According to DFT (r2SCAN), La2Ni3 (Cmce) has a calculated band gap of 0.00 eV.